DFT results

PET-OMAD-S (machine-learned potential) run on In3Ga2B2Bi7 in R3m finished: G_VRH = 14.38 GPa, isotropic Young's modulus in the Voigt–Reuss–Hill (VRH) scheme = 38.78 GPa, C11 = 56.75 GPa, C12 = 30.37 GPa, C13 = 32.54 GPa, C33 = 85.44 GPa
MACE-MPA-0 (machine-learned potential) run on Hg2SSe3Zn2 in P3m1 finished: G_VRH = 17.44 GPa, isotropic Young's modulus in the Voigt–Reuss–Hill (VRH) scheme = 46.74 GPa, C11 = 69.51 GPa, C12 = 37.78 GPa, C13 = 31.81 GPa, C33 = 98.77 GPa
MACE-MPA-0 (machine-learned potential) run on F3MoO3Rb3 in R3 finished: G_VRH = 12.13 GPa, isotropic Young's modulus in the Voigt–Reuss–Hill (VRH) scheme = 31.86 GPa, C11 = 47.46 GPa, C12 = 23.62 GPa, C13 = 21.00 GPa, C33 = 34.17 GPa
PBEsol run on AlGaIn2Se4 in P1 finished: G_VRH = 14.55 GPa, isotropic Young's modulus in the Voigt–Reuss–Hill (VRH) scheme = 37.05 GPa, highest zone-center phonon frequency of the computed cell = 365.6 cm^-1, enthalpy of mixing ΔH_mix from the Cc end members InAlSe2 and InGaSe2 = 1.549 meV/atom, polycrystalline Poisson's ratio ν (Hill average) = 0.273, polycrystalline P-wave velocity = 3.004 km s⁻¹
PET-MAD-S 1.6 (machine-learned potential) run on HgS2Sn in R3m finished: G_VRH = 10.85 GPa, isotropic Young's modulus in the Voigt–Reuss–Hill (VRH) scheme = 29.39 GPa, polycrystalline Poisson's ratio ν (Hill average) = 0.355, polycrystalline P-wave velocity = 2.840 km s⁻¹, aggregate shear-wave velocity VS = 1.347 km s⁻¹, θD from the mean sound velocity = 151.1 K
rVV10 run on Zr3S3SeTe2 in P31m finished: G_VRH = 19.92 GPa, isotropic Young's modulus in the Voigt–Reuss–Hill (VRH) scheme = 49.63 GPa, C11 = 97.18 GPa, C12 = 22.54 GPa, C13 = 11.31 GPa, C33 = 39.32 GPa
PBEsol run on AsCaFZn in P4/nmm finished: G_VRH = 33.35 GPa, isotropic Young's modulus in the Voigt–Reuss–Hill (VRH) scheme = 85.45 GPa, C11 = 148.7 GPa, C12 = 24.43 GPa, C13 = 39.17 GPa
MACE-MPA-0 (machine-learned potential) run on S3Se2TeZn6 in P3m1 finished: G_VRH = 24.88 GPa, isotropic Young's modulus in the Voigt–Reuss–Hill (VRH) scheme = 65.12 GPa, C11 = 90.42 GPa, C12 = 42.51 GPa, C13 = 32.92 GPa, C33 = 113.7 GPa
r²SCAN run on pyrite-type RuS2 in Pa-3 finished: G_VRH = 131.8 GPa, isotropic Young's modulus in the Voigt–Reuss–Hill (VRH) scheme = 318.6 GPa, C11 = 430.2 GPa, C12 = 58.74 GPa, C44 = 104.4 GPa
WC run on KRbTe in F-43m finished: G_VRH = 6.19 GPa, isotropic Young's modulus in the Voigt–Reuss–Hill (VRH) scheme = 16.15 GPa, C11 = 23.56 GPa, C12 = 8.78 GPa, C44 = 5.50 GPa
PET-OMat-S (machine-learned potential) run on C4HfTa3 in Pm-3m finished: G_VRH = 184.9 GPa, isotropic Young's modulus in the Voigt–Reuss–Hill (VRH) scheme = 457.4 GPa, C11 = 623.3 GPa, C12 = 123.4 GPa, C44 = 150.8 GPa, polycrystalline Poisson's ratio ν (Hill average) = 0.237
EAM (force field) run on AgAl2Cu in Cm (remark: doubtful: it relaxed to a cell whose proportions differ from the given one's by over 8%) finished: G_VRH = 38.59 GPa, isotropic Young's modulus in the Voigt–Reuss–Hill (VRH) scheme = 104.6 GPa, polycrystalline Poisson's ratio ν (Hill average) = 0.355, polycrystalline P-wave velocity = 5.369 km s⁻¹, aggregate shear-wave velocity VS = 2.544 km s⁻¹, θD from the mean sound velocity = 340.4 K